At the GGA-PBEsol level, V6Mo2Mn (C2/m) shows an electronic density of states near the Fermi level (within about 0.2 eV) of 0.963 states/eV per atom, a shear modulus (VRH average) of 62.96 GPa, an E_VRH of 172.9 GPa, a Poisson's ratio (Hill) of 0.374, a polycrystalline longitudinal sound velocity of 6.328 km s⁻¹ and an aggregate shear-wave velocity V_S of 2.842 km s⁻¹.
According to LDA, the Ti2ZnN(001) surface (Cmcm) (d_slab = 8.3 Å) has an electronic density of states near the Fermi level (within about 0.2 eV) of 0.726 states/eV per atom.
At the rVV10 level, a two-dimensional structure of ScIBr (P21/m) (1-layer slab) (remark: doubtful: the cells may differ in a second way, such as a distortion that only some of them made, so their differences needn't come from the stated change) shows an electronic density of states near the Fermi level (within about 0.2 eV) of 0.801 states/eV per atom.
According to r²SCAN, a (110) slab of RhPtPd2Ga2 (with a thickness of about 7 Å, orientation given in the ordered crystal's own axes) has an electronic density of states near the Fermi level (within about 0.2 eV) of 0.553 states/eV per atom.
According to HSE, the (101) surface of V5Cr4Zn (P4/mmm) (11.4 Å film) has an electronic density of states near the Fermi level (within about 0.2 eV) of 0.611 states/eV per atom.
According to HISS, the (001) surface of TaPd3 (P21/m) (9.0 Å film) has an electronic density of states near the Fermi level (within about 0.2 eV) of 0.538 states/eV per atom.
At the r²SCAN+SOC level, the La4YSe5(001) surface (I4/m) (d_slab = 11.9 Å) (remark: doubtful) shows an electronic density of states near the Fermi level (within about 0.2 eV) of 0.578 states/eV per atom.
According to HSE, the MgAuAg3(001) surface (Cmcm) (d_slab = 8.1 Å) has an electronic density of states near the Fermi level (within about 0.2 eV) of 0.314 states/eV per atom.
At the HISS level, the Pt7Ag6(10-11) surface (R-3m) (d_slab = 9.0 Å) shows an electronic density of states near the Fermi level (within about 0.2 eV) of 0.293 states/eV per atom.
According to r²SCAN, a (11-20) film of NbRuCo (about 8 Å thick, with Ni for the outermost Co) has an electronic density of states near the Fermi level (within about 0.2 eV) of 0.823 states/eV per atom.
At the HSE level, the CaPtAl2(11-20) surface (R3m) (d_slab = 10.8 Å) (remark: doubtful) shows an electronic density of states near the Fermi level (within about 0.2 eV) of 0.327 states/eV per atom.
At the r²SCAN+D3(BJ)-ATM level, the Ca2Ag6Zn(0001) surface (P-3m1) (d_slab = 12.1 Å) (remark: doubtful) shows an electronic density of states near the Fermi level (within about 0.2 eV) of 0.291 states/eV per atom.
At the GGA-PBEsol level, the (110) surface of Sc4FeAl3 (P4/mmm) (11.3 Å film) shows an electronic density of states near the Fermi level (within about 0.2 eV) of 0.821 states/eV per atom.
At the HSE level, the (100) surface of Hf6C3N2O (C2/m) (20.5 Å film) shows an electronic density of states near the Fermi level (within about 0.2 eV) of 0.188 states/eV per atom.
At the GGA-PBEsol level, the PdZrAs2(100) surface (P4/nmm) (d_slab = 9.7 Å) shows an electronic density of states near the Fermi level (within about 0.2 eV) of 0.642 states/eV per atom.
According to rVV10, a sheet of SbP (P-1) (4 layers) has an electronic density of states near the Fermi level (within about 0.2 eV) of 0.159 states/eV per atom.
At the r²SCAN level, Co2Pt3Cu (P4/mmm) shows an electronic density of states near the Fermi level (within about 0.2 eV) of 0.675 states/eV per atom, a spin polarisation of the electronic states near the Fermi level of -54.17 % and a largest local spin magnetic moment μ_spin of 2.150 μ_B.
According to r²SCAN+SOC, HfTiTaPd (P4mm) has an electronic density of states near the Fermi level (within about 0.2 eV) of 0.860 states/eV per atom and an avg. Fermi velocity v_F of 3.915 10⁵ m/s.
At the PBEsol+SOC level, the (100) surface of TbAg2Si2 (I4/mmm) (4.1 Å film) shows an electronic density of states near the Fermi level (within about 0.2 eV) of 1.857 states/eV per atom, a largest local spin magnetic moment μ_spin of 5.607 μ_B and a max. abs. orbital moment on a single atom of 1.736 μ_B.
According to r²SCAN, the BaSr3Cu2(110) surface (C2/m) (d_slab = 8.3 Å) has an electronic density of states near the Fermi level (within about 0.2 eV) of 0.881 states/eV per atom.
At the MGGAC level, the Co3Ga(100) surface (I4/mmm) (d_slab = 7.2 Å) shows an electronic density of states near the Fermi level (within about 0.2 eV) of 0.531 states/eV per atom, a spin polarisation of the electronic states near the Fermi level of -36.02 % and a largest local spin magnetic moment μ_spin of 1.905 μ_B.
At the optB88-vdW level, a (010) film of LaNi2Zn5 (about 7 Å thick (on the ordered crystal's own axes), with Mg for the outermost Zn) shows an electronic density of states near the Fermi level (within about 0.2 eV) of 0.578 states/eV per atom.
At the N12-SX level, the (11-20) surface of SrCu3 (R-3m) (4.2 Å film) shows an electronic density of states near the Fermi level (within about 0.2 eV) of 0.281 states/eV per atom.
At the LDA level, the (111) surface of Ca2Rh6B (Fm-3m) (4.7 Å film) shows an electronic density of states near the Fermi level (within about 0.2 eV) of 1.329 states/eV per atom.